Computed values

Formula & System & Functional & Remark & sum of the lowest formation energy and the long-range migration barrier, charge +1 [eV] \\
\hline
interstitial H in amorphous Sn-Zn oxide (Sn:Zn = 1:2) & 154-atom sample no. 5, Fermi level at the conduction band minimum, against ½H2 & HISS & a learned potential made the glass; the activation energy is too high, to judge by measurements on In-Ga-Zn oxides & 0.56 \\
H_i in a-In-Sn-O (In:Sn = 9:1) & E$_F$ at CBM, ½H$_2$ as reference state, 153-atom structure no. 3 & DD-PBE0 & a learned potential made the glass; the activation energy is too high, to judge by measurements on In-Ga-Zn oxides & 0.04 \\
H_i in a-In-Si-O (In:Si = 14:1) & E$_F$ at CBM, ½H$_2$ as reference state, 152-atom structure no. 5 & DFT (r2SCAN) & a learned potential made the glass; the activation energy is too high, to judge by measurements on In-Ga-Zn oxides & -0.48 \\